First-principles data

alpha-Al₂O₃ in #167, Hᵢ–Ge_Al pair, charge 0, C3 symmetry, local vibrational mode: the 2nd highest of 2, a bend or wag of H across its bond to Ge, 2-fold degenerate by RPBE at r2SCAN's lattice -> harmonic vibrational frequency 1217 cm⁻¹
α-cristobalite SiO₂(101) surface with 4.9 single silanol groups per nm², band of the O-H stretch of OH bonded to Hf (the lower in wavenumber of 2 such; one mode per cell) at the reacting site after the step Hf-O-H* + SiCl4 → Hf-O-SiCl3* + HCl (earlier: HfCl4 binds at O-H and loses Cl as HCl, then H2O replaces the grafted group's Cl with OH, releasing HCl (three times)), 1.6 nm² cell by r2SCAN+rVV10 (remark: such values missed their lab check in r2SCAN+rVV10; the product may have lower forms) -> harmonic frequency 3812 cm⁻¹, anharmonic wavenumber ν̃_anh (Morse approximation) 3628 cm⁻¹, harmonic wavenumber after deuteration (H → D) 2774 cm⁻¹
diamond cubic Si, Hᵢ–Ga_Si pair, charge 0, Cs symmetry, local vibrational mode: the 2nd highest of 2 by DFT-r2SCAN (remark: less sure, as it changed much in a smaller cell) -> harmonic vibrational frequency 528 cm⁻¹
β-Si₃N₄(0001) with 6.0 NH₂/nm² and 6.0 NH/nm², band of the twist of NH2 bonded to Hf and Si (mixed with the wag of NH2 bonded to Hf and Si; 2 modes per cell) at the reacting site before the step N-HfCl3* + NH3 → N-HfCl2(NH2)* + HCl (earlier: HfCl4 binds at N-H and loses Cl as HCl), 1.5 nm² cell by DFT-PBEsol (remark: such values missed their lab check in r2SCAN+rVV10) -> ω_harm (intensity-weighted mean) 945 cm⁻¹
(-111) facet of monoclinic HfO₂ hydroxylated to 2.3 terminal and 2.3 bridging OH sites per nm², band of the O-H stretch of OH bonded to Hf (one mode per cell) at the reacting site before the step O-H* + Hf(OMe)4 → O-Hf(OMe)3* + MeOH, 1.3 nm² cell by rev-vdW-DF2 (remark: such values missed their lab check in r2SCAN+rVV10) -> harmonic frequency 3684 cm⁻¹
(10-10) face of AlN whose topmost Al atoms each carry one NH₂ and whose topmost N atoms each carry one H, band of the bend of NH bonded to Al and Hf (the higher in wavenumber of 2 such; one mode per cell) at the reacting site after the step N-H* + HfCl4 → N-HfCl3* + HCl, 0.9 nm² cell by DFT-PBEsol (remark: the product may have lower forms) -> harmonic frequency 970 cm⁻¹
β-Ga2O3 in C2/m, Be on Ga's site next to interstitial H, charge +1, at a 4-fold site of Ga, C1 symmetry, local vibrational mode: the 2nd highest of 3, a bend or wag of H across its bond to O by DFT-r2SCAN (remark: a nearby empty level may soften the modes too much) -> harmonic vibrational frequency 1008 cm⁻¹, ¹⁸O-labelled mode wavenumber in the harmonic approximation (label replacing one ¹⁶O at 0.97 Å from the H of the defect) 1006 cm⁻¹